DFT results

La2(CN2)NCl (Cmmm); DFT (r2SCAN); calculated density: 4.77 g/cm^3; energy above the convex hull of competing phases: -96 meV per atom; atomization energy per atom: 6.05 eV per atom
cesium nickel phosphide (Cs₂NiP) (P2₁/m); DFT-PBEsol; volume: 40.2 Å3/atom
PdTe (Fm-3m), wavelength: 633, thickness: 10; DFT-PBEsol; C*: 35; fraction of incident solar radiation absorbed by a flat surface: 20 %; visible light transmittance of a film 10 nm thick: 58 %; photon-energy span of the hyperbolic band: 0.00 eV; reflectance difference between polarizations at 633 nm: 0 points
Sr3YSbTe3 (P4/mmm); r2SCAN+rVV10; computed Kane energy EP of the lowest direct interband transition: 1.97 eV
GaAlCl6 (P312); r2SCAN+rVV10; magnetization M: 0.00 μ_B/atom
TlSbO₃ (R3̄); G0W0 with spin-orbit coupling; computed bandgap: 4.44 eV
KIO3 (I23); a learned potential, harmonic, on a structure that the potential relaxed and DFT didn't; minimum optical mode frequency at Γ from a machine-learning force field (MLFF, imaginary modes negative): -36 cm^-1; highest zone-centre mode wavenumber from an ML force field neglecting LO/TO splitting: 823 cm^-1; lowest phonon frequency at cell-doubling wavevectors from a machine-learning potential (negative if imaginary): -47 cm^-1; MLIP minimum phonon frequency ω_min (negative if imaginary, otherwise 0): -47 cm^-1; phonon ω_max (MLIP): 836 cm^-1
gallium tin bromide (GaSn₂Br₅) (Pbcn); r2SCAN+rVV10 with independent particles and HSE06's gap, at 589 nm; optical birefringence at λ = 589 nm (provided ħω is below the direct bandgap): 0.141; n at 589 nm (for ħω < direct Eg): 2.63
Ge2BrCl3 (P21/m); hybrid DFT (HSE06); computed bandgap: 3.41 eV
Li2LaPd2 (I4/mmm); DFT (r2SCAN); calculated density: 6.19 g/cm^3; energy above the convex hull of competing phases: 4 meV per atom; atomization energy per atom: 3.61 eV per atom; electronic density of states at the Fermi level N(EF): 0.34 per eV per atom
Y4PtAg3 (Im-3m); DFT-PBEsol; ΔHf: -0.55 eV per atom
Ga₂O₂Se (Cmc2₁); r2SCAN+D4; magnetization M: 0.00 μ_B/atom
HgBC₄N₄ (R3̄); hybrid DFT (HSE06); computed bandgap: 5.61 eV
Tl₃PS₄ (R3m); r2SCAN+rVV10; ΔHf: -0.50 eV per atom
scandium niobium indium carbide (ScNb₃In₂C₂) (P3m1); PBEsol with the coupling to phonons; electronic specific heat coefficient γ: 4.47 mJ/(mol K²)
LiPHF₅ (P1̄), gap: G0W0; the Bethe-Salpeter equation (on r2SCAN's bands); S1 exciton binding energy (BSE): 3.119 eV; splitting between the lowest singlet and the lowest bright exciton: 0.000 meV; energy of the first non-dark singlet exciton relative to the lowest singlet: 0.000 meV; total oscillator strength per unit volume of the lowest-energy bright exciton: 2.86 per nm³; oscillator strength f of the lowest-energy bright exciton, maximized over light polarization: 8.6 per nm³; ΔEST: 1126.8 meV